Task: estimate the r²SCAN result for Rh self-diffusion along the coincidence interface of Rh(111) with Al-terminated α-Al2O3(0001) (matched at 3:1 surface cells, rotated by 30°, Al2O3 strained by -2.2% and -2.2%) (remark: this method missed its lab check; an idealized interface; the cell's two interfaces act on each other across the thin layer).
Answer: activation energy including any defect formation (along [-101]) 2.67 eV, activation energy including any defect formation (along [1-21]) 2.67 eV and activation energy in the easiest direction minus the bulk's -1.04 eV

Q: What does LDA give for polar orthorhombic HfO2 (space group Pca2₁) ((111) film, +3% biaxial strain, single domain, axis 1 = long axis, axis 3 ∥ P (fluorite reference)) (remark: not checked against measurements)?
A: The elastic constant C11 is 317 GPa, the elastic constant C22 is 390 GPa, the elastic constant C33 is 387 GPa, the elastic constant C23 is 117 GPa, the elastic constant C13 is 86 GPa and the elastic constant C12 is 111 GPa.

Task: estimate the harmonic transition-state theory on RPBE//rev-vdW-DF2 result for the reaction Ru(dmpd)* → Ru(CH3C(CH)CHC(CH2)CH3)* + H* on Ru(10-15) (dmpd: 2,4-dimethylpentadienyl).
Answer: log10 of the forward rate constant in s⁻¹ (200 °C) 2.3, log10 of the forward rate constant in s⁻¹ (300 °C) 4.1, log10 of the forward rate constant in s⁻¹ (400 °C) 5.5 and log10 of the backward rate constant in s⁻¹ (300 °C, per site at unit coverages) -0.2

Task: estimate the transition-state theory on HSE06-D3(BJ)//r²SCAN+rVV10 with a CCSD(T) cluster correction result for the etch step (*Si)Si(OH)3 + HF(g) → *SiH + SiF(OH)3(g) (HF breaking the last Si-Si back bond) on H-Si(111) surface with each top Si atom singly terminated (1.15 nm² surface cell) (remark: r2SCAN+rVV10 missed its lab check on barriers).
Answer: log10 of the rate of crossing the barrier in s⁻¹ (from the gas at 1 Torr, per free site, 25 °C) -21.0, log10 of the rate of crossing the barrier in s⁻¹ (from the gas at 1 Torr, per free site, 250 °C) -11.2, log10 of the rate of crossing the barrier in s⁻¹ (from the gas at 1 Torr, per free site, 600 °C) -5.9, log10 of the rate constant of crossing the barrier in s⁻¹ (from the adsorbed state, 25 °C) -18.0, log10 of the rate constant of crossing the barrier in s⁻¹ (from the adsorbed state, 250 °C) -5.1 and log10 of the rate constant of crossing the barrier in s⁻¹ (from the adsorbed state, 600 °C) 1.8

Task: estimate the r²SCAN+rVV10 result for a single Ni adatom on α-cristobalite SiO2(101) with 4.9 F per nm² (before reaction with the surface) (remark: this method missed its lab check; an atom lies within the surface).
Answer: binding energy against the free atom (positive if bound) 0.84 eV

Q: What does r²SCAN+rVV10 on rev-vdW-DF2 geometries give for an ordered monolayer of the thiol C6H6S (R-SH → RS* + ½ H2, R = phenyl) on pristine Ag(111) (molecular coverage 3.47 nm⁻², 1 per periodic cell) (remark: not checked against measurements)?
A: The work function of the uncoated surface is 4.56 eV.

Q: What does r²SCAN + spin-orbit coupling + Boltzmann transport with a constant mean free path give for CrB-type HfAl (Cmcm) (r2SCAN structure, axes a < c < b) (remark: the same calculation in r2SCAN missed its lab check; so anisotropic that a polycrystal's value can lie far from the mean)?
A: The ordinary weak-field Hall coefficient at 295 K (negative if electron-like) (field along a) is 12.8 ×10⁻¹⁰ m³/C, the ordinary weak-field Hall coefficient at 295 K (negative if electron-like) (field along b) is 1.41 ×10⁻¹⁰ m³/C, the ordinary weak-field Hall coefficient at 295 K (negative if electron-like) (field along c) is 2.02 ×10⁻¹⁰ m³/C and the ordinary weak-field Hall coefficient at 295 K (negative if electron-like) (averaged over directions) is 5.40 ×10⁻¹⁰ m³/C.

Task: estimate the r²SCAN-D4//ωB97X-D3(BJ) result for the gas-phase ion-pair formation e⁻ + Si(vinyl)Cl3 → SiCl3⁻ + C2H3⁺ + e⁻ (remark: not checked against measurements).
Answer: thermochemical threshold energy at 0 K 10.00 eV

Task: estimate the PBEsol result for carbon interstitial at the coincident-site interface joining NiAl(110) to the Ta-terminated WC-type TaN(0001) face (one solute per 1.51 nm² of interface, lattice-matched at 13:20 surface cells with a 16.1° twist, mismatch strain of 1.5% and -0.6% taken up by TaN) (remark: the same calculation in r2SCAN missed its lab check; an idealized interface, with no sites tried inside the TaN; a lower, rearranged form isn't counted; the conductor would break within itself first).
Answer: Rice-Wang change in the work of separation per solute atom (negative if embrittling) (solute on the TaN fracture surface) 0.00 eV

Q: What does LC-ωPBE-D3(BJ)/SMD//B3LYP-D4 with no outer waters give for the aqueous conversion of [CeF(OH)(H2O)5]⁺ (distorted capped trigonal prismatic, doublet) to [CeF(OH)(H2O)3]⁺ (trigonal bipyramidal, doublet) (balanced by liquid water) (remark: not checked against measurements)?
A: The standard Gibbs energy change at 25 °C is -16.2 kJ/mol.

Q: What does HSE06 + Boltzmann transport with a constant relaxation time give for Zr4Al3 (P6/mmm) (r2SCAN-optimized geometry) (remark: the same calculation in r2SCAN missed its lab check on Hall coefficients for a constant mean free path; may not be converged)?
A: The ordinary weak-field Hall coefficient at 295 K (negative if electron-like) (field along a) is 0.597 ×10⁻¹⁰ m³/C, the ordinary weak-field Hall coefficient at 295 K (negative if electron-like) (field along c) is 6.29 ×10⁻¹⁰ m³/C and the ordinary weak-field Hall coefficient at 295 K (negative if electron-like) (averaged over directions) is 2.50 ×10⁻¹⁰ m³/C.

Task: estimate the PBEsol ΔSCF on r²SCAN+rVV10 geometries result for an O atom (bonded to C) of intact adsorbed CoCp(CO)2 on clean amorphous InGaZnO4 (adsorbate coverage of 0.86 per nm²) (remark: its lab check passed, but had no case like this; one small patch, and a learned potential made the glass; a bond of the surface opens).
Answer: core-level O 1s binding energy (from the vacuum level of the adsorbate-free surface, calibrated to one measured line) 539.04 eV and core-level O 1s binding-energy shift (relative to the substrate's own line) 2.96 eV